Calculated properties

| Crystal | Space group | System | Theory | Remark | Result |
|---|---|---|---|---|---|
| ZrO$_2$ in the monoclinic P21/c phase, Sc substituting on 3.12% of cation sites and F on 1.56% of anion sites | - | relaxed lattice parameters and positions (zero stress), one Zr$_{31}$ScO$_{63}$F SQS, no configurational averaging | LDA | not checked against measurements | relative energy (polar Pca2_1 phase = 0) -38.3 meV per formula unit |
| Al–ligand bond scission on Al-terminated Al$_3$Ti(110) (Al(CH$_3$CH(CH$_2$)CH$_3$)F$_2$* → AlF$_2$* + CH$_3$CH(CH$_2$)CH$_3$*) | - | - | RPBE//rev-vdW-DF2 | this method puts whole depositions too far uphill | ΔE$_r$ (each adsorbed species calculated separately) 0.42 eV |
| SiHOH adsorbed on Mo(110) | - | - | rev-vdW-DF2 | this method missed its lab check | formation energy w.r.t. H$_2$O(g) + SiH$_4$(g) + H$_2$(g) -2.60 eV |
| reaction MoF$_6$(g) + e⁻ → MoF$_5$⁺(g) + F⁻(g) + e⁻ | - | - | PBE0-D3(BJ)//ωB97X-D3(BJ) | not checked against measurements | minimum energy thermochemically required for the reaction at 0 K 10.45 eV |
| nonpolar o-phase (Pbcn) Hf$_{0.5}$Zr$_{0.5}$O$_2$ (010) film with 6 layers of metal ions and vacuum on both sides | - | orientation given in the axes of a 4.9 × 5.7 × 5.2 Å cell, Hf planes alternating with Zr planes, both faces clean | HSE06 on r2SCAN+rVV10 geometries | not checked against measurements | γ$_{surf}$ (mean of both faces) 1.32 J/m²; energy with respect to the bulk monoclinic (P21/c) phase 439.3 meV per cation; energy of the uncleaved crystal above the bulk monoclinic phase (space group P21/c) 84.1 meV per cation; absolute difference in E$_{vac}$ between the top and bottom surfaces 0.31 eV |
| β-Si3N4(0001) with 6.0 NH2 and 6.0 NH per nm² | - | surface N atom (bonded to 2 H, and to S of the adsorbate; 1.5 Å above the adsorbate-free surface's top heavy atom) beside reacted atomic S (turned into H2NS (with NH2 from the slab, on Si)), coverage 0.67 per nm² | r2SCAN ΔSCF on r2SCAN+rVV10 geometries | its lab check passed, but had no case like this; other products may be lower | binding energy E$_b$ of the nitrogen 1s level with respect to the vacuum level of the surface without adsorbates (calibrated to one measured line) 403.39 eV; XPS chemical shift of N 1s from the substrate component 2.97 eV; ΔBE_initial(N 1s) vs. substrate peak 2.25 eV; final-state component of the N 1s CLS (referenced to the substrate line) 0.72 eV |
| a 6-atom In cluster on Si(111), with one H on each top Si atom | - | lowest form found, unreacted with the surface | PBEsol | the same calculation in r2SCAN+rVV10 missed its lab check; a larger cell may hold a lower, longer shape; rests on an intact structure that is metastable against reacting with the surface; a cluster reacted with the surface in this method; the flat form may be barely stable, or a saddle | dissociation energy for loss of one atom as an isolated adatom 1.57 eV; energy required to break up into separate 4- and 2-atom clusters on the surface 2.25 eV; energy required to break up into separate 3- and 3-atom clusters on the surface 2.50 eV |
| clean monoclinic HfO$_2$(-111) surface | - | etch step *HfF + HF(g) → *HfF-F + H (on 1 O) (HF splitting its H-F bond; once the site has reacted with 1 HF), periodic surface cell, 1.31 nm² in area | rev-vdW-DF2//r2SCAN+rVV10 | not checked against measurements; a higher saddle may lie on the way; the saddle covers only a later part of the step; the saddle covers only part of the step | reverse barrier 0.05 eV |
| amorphous Ga2O3 | - | O atom (bonded to 3 Ga; 2.76 Å from the defect) at an O vacancy holding one H (charge +1; as H on metal; the missing O was bonded to 3 Ga; nearest metals Ga at 1.7 Å, Ga at 2.0 Å, Ga at 2.0 Å, Ga at 2.9 Å and Ga at 3.1 Å) | HSE06 on r2SCAN geometries | such values missed their lab check; a learned potential made the glass | C_Q (e²qQ/h) of ¹⁷O 3.61 MHz |
| H interstitial in amorphous In-Zn-O (In:Zn = 2:1) | - | mean of the values at the individual sites | HISS | a learned potential made the glass; not checked against measurements | E$_a$,min (single proton hop to another O, q = +1) 0.82 eV |
| reaction Ni(CH2CHCH2)(Cp)* → Ni(CH2CHCH)(Cp)* + H* on Ni/Si-terminated NiSi(111) precovered with 2.6 Si per nm² | - | slab area 1.16 × 10⁻¹⁴ cm² per cell | rev-vdW-DF2 | this method missed its lab check on clean surfaces' barriers | E$_a$ from the adsorbed reactant 1.01 eV; E$_a$,app (from the gas-phase reactant) -0.69 eV |
| O-vacancy defect near the interface between Al$_2$O$_3$ and GaN(0001) | - | amorphous Al$_2$O$_3$ side of interface 1, 0.8 Å in, GaN Ga face (0001), bonded to 2 Al + 1 Ga | TASK | one site in one model; shallow levels aren't counted; a lower structure may be missing | stable charge state at the VBM of GaN 2 e; charge state with the lowest formation energy for E$_F$ at the CBM of GaN 0.00 e |
| antipolar orthorhombic (Pbca) HfO2 with Ba on 3.12% of the cation sites and compensating vacancies on 1.56% of the O sites | - | clamped to the polar phase's (001) plane at +3% biaxial strain, in its own lowest orientation, one quasi-random Hf31BaO63 cell | HSE06 on r2SCAN+rVV10 geometries | not checked against measurements | offset of the highest occupied level from that of the polar Pca2_1 film, aligned at the anions -0.17 eV; conduction-band-minimum shift from the polar Pca21 film's value, anion-aligned 0.27 eV |
| anatase polymorph of TiO$_2$ | - | (100) film at +1% biaxial strain, space group Imma, the ideal anatase cell's axes | LDA | the same calculation in r2SCAN+rVV10 missed its lab check; r2SCAN+rVV10 missed a lab check of how strain shifts anatase's soft mode | frequency of the soft mode polarized along a 259 cm^-1; soft-mode frequency (E ∥ b) 218 cm^-1; soft-mode frequency ω$_s$ in the c direction 339 cm^-1; a-axis soft-mode contribution normalized to the a-axis ionic dielectric constant 0.71; soft-mode fraction of the ionic dielectric constant along b 0.83; soft-mode share of the c-axis lattice permittivity 1 |
| In-Ga-Zn oxide (amorphous, 1:2:1 metal atomic ratio) | - | O atom (bonded to 1 In and 2 Ga; 2.73 Å from the defect) at an O vacancy holding one H (charge -1; as H on metal; the missing O was bonded to 1 In, 2 Ga and 1 Zn; nearest metals Zn at 1.8 Å, In at 2.2 Å, Ga at 2.4 Å, Ga at 3.1 Å and Zn at 3.4 Å) | r²SCAN | such values missed their lab check; a learned potential made the glass; it may ionize in a larger cell; metals trap two of the electrons, and in HSE06 such forms are almost never as stable as charge +1 | C_Q (e²qQ/h) of ¹⁷O 5.38 MHz; EFG asymmetry parameter η 0.29 |
| removal of one neutral hydrogen atom from gaseous HfH$_4$⁻ to leave HfH$_3$⁻ | - | - | ωB97M-V//ωB97X-D3(BJ) | not checked against measurements; a ground state's spin is unsure | ΔE$_{diss}$(0 K) 3.45 eV |
| amorphous SiO2 on amorphous InGaZnO4 | - | Si atom (bonded to 4 O at 1.59 to 1.63 Å; 2.7 Å from the defect's centre; 2.2 Å into the amorphous SiO2 from the interface) at an O vacancy (charge +2; 3.0 Å into the amorphous SiO2 from the interface) in a stack | r2SCAN ΔSCF on HSE06 geometries | atoms' shifts narrowly missed their lab check; one small model of the interface; includes a wider rearrangement of the stack; atoms move off their sites; the frozen core made Si's shifts 12% too large in test molecules; not converged with the cell's size | defect-induced shift in the Si 2p binding energy of the same atom 0.34 eV |
| ligand exchange [Mo(H$_2$O)$_6$]³⁺ + Cl⁻ → [MoCl(H$_2$O)$_5$]²⁺ + H$_2$O in water | - | - | ωB97M-V/SMD//B3LYP-D4 with 12 explicit outer waters | this method missed its lab check; the method's mean absolute error on like measurements is 1.8 log units | lg K for complex formation at 25 °C 2.4; standard Gibbs free energy change for the reaction at 25 °C -13.5 kJ mol⁻¹ |
| solid-state GeF$_4$ | - | 1 formula unit per primitive cell of the I-43m molecular crystal | rev-vdW-DF2 | this method missed its lab check on differences between like compounds; probably too high, as the crystal has no thermal expansion or disorder | entropy change on sublimation at 298 K and 1 bar 147 J/(mol K) |
| gas-phase dissociative ionization e⁻ + Ru(allyl)Cl(CO)2 → Ru(allyl)Cl(CO)⁺ + CO + 2 e⁻ | - | - | PBE0-D3(BJ)//ωB97X-D3(BJ) | not checked against measurements | minimum energy thermochemically required for the reaction at 0 K 9.45 eV |
| clean (0001) surface of cobalt | - | reaction Ru(tmm)(CO)3 → Ru(tmm)(CO)2* + CO* (Ru(tmm)(CO)3 = tricarbonyl(trimethylenemethane)ruthenium) at a full inhibitor layer of acetic acid (bound by AcOH → C2H3O2* + ½ H2; 6.8 per nm²), less one molecule per cell,, 1.47 nm² of surface per supercell | r2SCAN+rVV10 | not checked against measurements; from a constrained structure, not a true saddle; the inhibitors move aside, over an unknown barrier; the top may be a constrained point on the way into the layer | ΔE‡ relative to the separated reactants 1.46 eV; ΔE$_{TS}$ = E$_{TS}$(with inhibitor) − E$_{TS}$(without inhibitor), best site on each surface 4.14 eV |
| gaseous ZnMe(NCO) | - | name: (isocyanato)(methyl)zinc | ωB97X-D3(BJ) | - | ZPVE 1.331 eV; highest harmonic vibrational frequency 3151 cm^-1 |
| gas-phase dissociative electron attachment e⁻ + GaH2Et → GaHEt⁻ + H | - | - | r2SCAN-D4//ωB97X-D3(BJ) | not checked against measurements | minimum energy thermochemically required for the reaction at 0 K 2.30 eV |
| single Ir atom on free-standing graphene with a single C vacancy (biaxial tension, 6%) | - | - | r2SCAN+rVV10 | this method missed its lab check | depth of the deepest binding site below the free-atom energy (positive if bound) 10.51 eV; E$_{TS}$ − E$_{free}$ atom for penetration through the sheet -9.43 eV; energy of the Ir atom at its global minimum site, bulk Ir as reference -2.93 eV; formation energy of the pass-through transition state, referenced to bulk Ir -1.84 eV; most favorable site energy, adatom on the perfect sheet as reference -8.73 eV; energy at the top of the pass-through path measured from the adatom state on the pristine monolayer -7.65 eV |
| Co/Si-terminated CoSi(100) with adsorbed CH$_4$ | - | - | RPBE//rev-vdW-DF2 | the same calculation in rev-vdW-DF2 missed its lab check | surface binding energy of the adsorbate, E$_b$ (negative if bound) 0.13 eV |
| InGaZnO$_4$ with an amorphous structure | - | O atom (bonded to 3 In and 1 Zn; to 3 In and 1 Ga without the defect; 3.47 Å from the defect) at interstitial H (charge -1; as a hydroxyl; nearest metals Zn at 2.3 Å, Ga at 2.3 Å, In at 2.6 Å, Ga at 2.7 Å and Ga at 3.2 Å) | r²SCAN | not checked against measurements; a learned potential made the glass; it may ionize in a larger cell; metals trap two of the electrons, and in HSE06 such forms are almost never as stable as charge +1; includes a lasting rearrangement of the glass; without the cell's charged background, about 0.2 eV higher per unit of positive charge; with the core hole its sign may differ | initial-state chemical shift of the O 1s binding energy from its mean in the defect-free film -0.11 eV; initial-state O 1s core-level binding energy shift relative to the same atom in the defect-free structure -0.15 eV |
| CoSi$_2$ | Fm-3m | 1/2[1-10](110) slip, interlayer distance across the slip plane: 1.88 Å | r²SCAN | not checked against measurements | unstable stacking energy, atoms relaxed only perpendicular to the fault plane 1865 mJ/m²; fractional slip displacement at the energy maximum, relaxed only along the plane normal 0.5; ideal shear strength (atoms relaxed only normal to the slip plane) 15.43 GPa |
| splitting of W(CO)$_2$(NH$_3$)⁺ in vacuum into neutral W(CO)(NH$_3$) and the CO cation | - | - | ωB97M-V//ωB97X-D3(BJ) | not checked against measurements | ΔE$_{diss}$(0 K) 9.85 eV |
| aqueous-phase oxidation of GeH(SiH$_3$)F-SiH$_3$ (a model cluster for SiGe) with H$_2$O$_2$ at the Ge-Si bond | - | 3 additional explicit waters, etchant concentration 1 mol L⁻¹, via a stepwise oxidation mechanism, not the lowest route located | LC-ωPBE-D3(BJ)/SMD//B3LYP-D4 | this method missed its lab check; ωB97M-V's barriers for Ge and SiGe are far above those from measured etch rates | Δ‡G at 25 °C (greatest increase from the reactants or any preceding local minimum) 121.0 kJ mol⁻¹ |
| indium zinc oxide (amorphous, 1 In per 3 Zn) | - | Zn atom (bonded to 4 O at 1.93 to 2.03 Å), no defects, quench #3 | r2SCAN with semicore states | such values missed their lab check; a learned potential made the glass | ⁶⁷Zn quadrupolar coupling constant C_Q 17.3 MHz |
| the gas-phase dissociative electron attachment e⁻ + Ge(O)H2 → Ge(O)H + H⁻ | - | - | CCSD(T)//ωB97X-D3(BJ) | not checked against measurements | minimum energy thermochemically required for the reaction at 0 K 2.26 eV |
| ZrN | Fm-3m | interstitial F atom, most stable position, F coordination: 4 Zr + 4 N, F source: F$_2$(g) | r2SCAN+rVV10 on rescaled r2SCAN geometries | not checked against measurements | solution energy without ZPE correction -0.32 eV; solution energy E$_{sol}$ with r²SCAN ZPE -0.25 eV |